First-principles data

compound	space group	functional	result
palladium triphosphide (PdP₃)	Im-3, cubic	r2SCAN meta-GGA	Bader partial charge averaged over Pd sites 0.03 e; Bader partial charge averaged over P sites -0.01 e
Ta₂Pt₉Al	P4/mmm, tetragonal	r2SCAN meta-GGA	Bader partial charge averaged over Ta sites 1.85 e; Bader partial charge averaged over Pt sites -0.64 e; Bader partial charge averaged over Al sites 2.03 e
TlLa₂InO₆	P2₁/c, monoclinic	r2SCAN meta-GGA	Bader partial charge averaged over Tl sites 1.57 e; Bader partial charge averaged over La sites 2.16 e; Bader partial charge averaged over In sites 1.93 e; Bader partial charge averaged over O sites -1.30 e
C₂₆H₂₀N₄O₁₈Tb₂	P-1, triclinic	r2SCAN+rVV10	Bader partial charge averaged over N sites -0.72 e; Bader partial charge averaged over H sites 0.24 e; Bader partial charge averaged over Tb sites 2.33 e; Bader partial charge averaged over C sites 0.55 e; Bader partial charge averaged over O sites -1.15 e
ordered LaSe₀.₅S₀.₅	P4/mmm, tetragonal	r2SCAN+rVV10	Bader partial charge averaged over La sites 1.56 e; Bader partial charge averaged over Se sites -1.54 e; Bader partial charge averaged over S sites -1.57 e
FrSc5Te8	C2/m	r2SCAN+rVV10	Bader partial charge averaged over Fr sites 0.80 e; Bader partial charge averaged over Sc sites 1.69 e; Bader partial charge averaged over Te sites -1.16 e
CuAu-ordered copper indium selenide	-	r2SCAN+rVV10	Bader partial charge averaged over Cu sites 0.41 e; Bader partial charge averaged over In sites 1.10 e; Bader partial charge averaged over Se sites -0.76 e
Y2BiO5	P21/c	r2SCAN meta-GGA	Bader partial charge averaged over Y sites 2.25 e; Bader partial charge averaged over Bi sites 2.11 e; Bader partial charge averaged over O sites -1.32 e
Ba₄ZrOs₃O₁₂	R-3m, rhombohedral	r2SCAN meta-GGA	Bader partial charge averaged over Ba sites 1.62 e; Bader partial charge averaged over Zr sites 2.60 e; Bader partial charge averaged over Os sites 1.86 e; Bader partial charge averaged over O sites -1.22 e
HfZrCSe	P-3m1	r2SCAN meta-GGA	Bader partial charge averaged over Hf sites 1.83 e; Bader partial charge averaged over Zr sites 1.75 e; Bader partial charge averaged over C sites -2.26 e; Bader partial charge averaged over Se sites -1.32 e
C8H9N3S	P21	r2SCAN+rVV10	Bader partial charge averaged over C sites 0.15 e; Bader partial charge averaged over H sites 0.17 e; Bader partial charge averaged over N sites -0.99 e; Bader partial charge averaged over S sites 0.21 e
Zr₁₀Bi₇	P-31m, trigonal	r2SCAN meta-GGA	Bader partial charge averaged over Zr sites 1.02 e; Bader partial charge averaged over Bi sites -1.45 e
CaLa₃In₁₂	P4/mmm, tetragonal	r2SCAN meta-GGA	Bader partial charge averaged over Ca sites 1.29 e; Bader partial charge averaged over La sites 1.23 e; Bader partial charge averaged over In sites -0.41 e
YNb₃(PO₄)₆	R3, rhombohedral	r2SCAN meta-GGA	Bader partial charge averaged over Y sites 2.39 e; Bader partial charge averaged over Nb sites 3.03 e; Bader partial charge averaged over P sites 3.91 e; Bader partial charge averaged over O sites -1.46 e
C₃H₅N₄NaO₆	P2₁/c, monoclinic	r2SCAN+rVV10	Bader partial charge averaged over Na sites 0.90 e; Bader partial charge averaged over C sites 0.64 e; Bader partial charge averaged over O sites -0.59 e; Bader partial charge averaged over N sites -0.24 e; Bader partial charge averaged over H sites 0.33 e
NaAg₂RuBr₈	P2/m, monoclinic	r2SCAN+rVV10	Bader partial charge averaged over Na sites 0.87 e; Bader partial charge averaged over Ag sites 0.59 e; Bader partial charge averaged over Ru sites 1.07 e; Bader partial charge averaged over Br sites -0.39 e
Pd₆Bi₂P	Fm-3m, cubic	r2SCAN meta-GGA	Bader partial charge averaged over Pd sites -0.23 e; Bader partial charge averaged over Bi sites 0.60 e; Bader partial charge averaged over P sites 0.18 e
Ca₄Cu₅Ge₃	Cm, monoclinic	r2SCAN meta-GGA	Bader partial charge averaged over Ca sites 1.36 e; Bader partial charge averaged over Cu sites -0.54 e; Bader partial charge averaged over Ge sites -0.92 e
Cu₂Mn₃V(PO₄)₆	P1, triclinic	r2SCAN+U	Bader partial charge averaged over Cu sites 1.38 e; Bader partial charge averaged over Mn sites 2.03 e; Bader partial charge averaged over V sites 2.33 e; Bader partial charge averaged over P sites 3.90 e; Bader partial charge averaged over O sites -1.44 e
HgHfS₂	R3m, rhombohedral	r2SCAN+rVV10	Bader partial charge averaged over Hg sites 0.04 e; Bader partial charge averaged over Hf sites 2.22 e; Bader partial charge averaged over S sites -1.13 e
AcSBr	P2₁/c, monoclinic	r2SCAN+rVV10	Bader partial charge averaged over Ac sites 2.13 e; Bader partial charge averaged over S sites -1.35 e; Bader partial charge averaged over Br sites -0.77 e
BaCuAl6	P4/mmm	r2SCAN meta-GGA	Bader partial charge averaged over Ba sites 1.07 e; Bader partial charge averaged over Cu sites -1.98 e; Bader partial charge averaged over Al sites 0.15 e
CuGa₂AsSe₂	I-4m2, tetragonal	r2SCAN meta-GGA	Bader partial charge averaged over Cu sites 0.41 e; Bader partial charge averaged over Ga sites 0.91 e; Bader partial charge averaged over As sites -0.75 e; Bader partial charge averaged over Se sites -0.74 e
Pb₃ZrTi₂O₉	Cm, monoclinic	r2SCAN meta-GGA	Bader partial charge averaged over Pb sites 1.41 e; Bader partial charge averaged over Zr sites 2.62 e; Bader partial charge averaged over Ti sites 2.31 e; Bader partial charge averaged over O sites -1.28 e